Calculated properties

monoclinic HfO<sub>2</sub>(-111) with hydroxyl coverages of 2.3 OH/nm² (terminal) and 2.3 OH/nm² (bridging), reaction OH* + CF3COOH → O2CCF3* + H2O (surface group's replacement), 1.31 nm² cell by r2SCAN+rVV10 (remark: not checked against measurements; a barrierless path may exist; a higher saddle may lie on the way; the saddle covers only a later part of the step; the saddle covers only part of the step; the saddle may be that of another motion) => reverse barrier (from the adsorbed products) 0.32 eV
zircon-type hafnium orthosilicate, missing oxygen atom next to substitutional boron on the silicon site, charge +2, spin 1/2, about Cs symmetry, nucleus: Si with 4 O at 1.62 to 1.63 Å, 3.34 Å from the atom with the most spin, mean of 2 alike by DD-PBE0 on HSE06 geometries (remark: the isotropic part lacks core polarization) => isotropic ²⁹Si hyperfine coupling a 2.30 MHz, axial ²⁹Si hyperfine coupling b (A∥ = a + 2b) -0.34 MHz
bilayer of GaSe-type GaInS2 (S-Ga-In-S from the bottom) on GaSe-type GaInS2 (S-In-Ga-S from the bottom) in AbbA CbbC stacking, sites lettered from the bottom, anions in capitals by HSE06-D3(BJ) on r2SCAN+rVV10 geometries (remark: not checked against measurements; sensitive to the layer spacing, which this method didn't relax) => energy relative to AbbA BaaB stacking -4.27 meV per unit cell
bare a-Al<sub>2</sub>O<sub>3</sub>, one impact of a neutral 25 eV Ar atom, incident along the normal, on a line that passes 0.79 Å from O 0.6 Å below the top and 0.88 Å from Al 1.2 Å below the top, slab at 0 K, depths below the host's highest atom, negative above it by r2SCAN molecular dynamics (remark: one trajectory, not a mean; a learned potential made the glass) => kinetic energy of the slab (at 209 fs) 7.80 eV
Hf<sub>0.25</sub>Zr<sub>0.75</sub>O<sub>2</sub>:Mg (Pca2₁, 3.12% cation-site substitution, 1.56% of O sites vacant for charge balance), stress-free, one quasi-random Zr24Hf7MgO63 cell, uniform polarization reversal with oxygen crossing the cation planes, through Pbcm by HSE06 on r2SCAN+rVV10 geometries => computed band gap (at the transition state) 4.89 eV
bixbyite indium sesquioxide (space group No. 206), substitutional tungsten on the indium site next to substitutional nitrogen on the oxygen site, charge +2, C1 symmetry, local vibrational mode: the 6th highest of 6, mostly of atoms other than the defect's N, in a phonon gap by DFT (r2SCAN) (remark: may lie within the host's longitudinal optical band) => share of the mode's kinetic energy (on an O 2.73 Å from the defect's N) 0.10, share of the mode's kinetic energy (on an O 2.87 Å from the defect's N) 0.09, share of the mode's kinetic energy (on a nearby In) 0.09, share of the mode's kinetic energy (on the defect's N) 0.09, share of the mode's kinetic energy (on an In 2.39 Å from the defect's N) 0.06, share of the mode's kinetic energy (on an O 2.65 Å from the defect's N) 0.05
monolayer SiTe (SnS type), relaxed from a polar start by r2SCAN+rVV10 (remark: not checked against measurements; another form is lower than the polar one) => lattice constant along the armchair axis 4.324 Å, lattice constant along the zigzag axis 4.071 Å, thickness between its outer atomic planes 2.87 Å, polar displacement of the metals along the armchair axis 0.353 Å
Si(100)-(2×1), with one F on each dimer atom, N atom (in C2H6N; bonded to 2 C, and to Si of the surface) of reacted Ti(NMe2)4 (split into C6H18FN3Ti (with F from the slab, with no bond to the surface) and C2H6N (on Si)), coverage 0.85 per nm² by r2SCAN ΔSCF on r2SCAN+rVV10 geometries (remark: not checked against measurements; other products may be lower) => core-level N 1s binding-energy shift (relative to N bonded to 2 C and Ti in gaseous Ti(NMe2)4) 1.37 eV, initial-state part of the N 1s shift (relative to N bonded to 2 C and Ti in gaseous Ti(NMe2)4) 2.67 eV, final-state (screening) part of the N 1s shift (relative to N bonded to 2 C and Ti in gaseous Ti(NMe2)4) -1.30 eV
CH<sub>2</sub>N(ads) → HCN(ads) + H(ads) on Al-terminated D023-ZrAl<sub>3</sub>(110) by rev-vdW-DF2 (remark: this method missed its lab check) => activation barrier from the adsorbed reactant 1.21 eV
gaseous SbEtCl2, name: dichloro(ethyl)antimony by binary-encounter-Bethe (BEB) theory on G0W0 levels//ωB97X-D3(BJ) (remark: not checked against measurements) => electron-impact ionization rate coefficient (Maxwellian electrons, kT = 2 eV) 4.4e-16 m³/s, electron-impact ionization rate coefficient (Maxwellian electrons, kT = 3 eV) 3.8e-15 m³/s, electron-impact ionization rate coefficient (Maxwellian electrons, kT = 5 eV) 2.5e-14 m³/s, electron-impact ionization rate coefficient (Maxwellian electrons, kT = 10 eV) 1.3e-13 m³/s
amorphous GeSe, reaction Ge-Se + HF → Ge-F + H-Se of one molecule with one Ge-Se bond, lowest found in a search over such bonds by rev-vdW-DF2 on r2SCAN+rVV10 geometries (remark: the same calculation in r2SCAN+rVV10 missed its lab check on reaction energies; a learned potential made the glass) => reaction energy (from the free gas and the empty glass, negative if favourable) -0.11 eV
gas-phase dissociation Hf(NMe2)3(SMe) → Hf(NMe2)2(SMe) + NMe2 by ωB97M-V//ωB97X-D3(BJ) (remark: not checked against measurements) => bond dissociation energy at 0 K 4.23 eV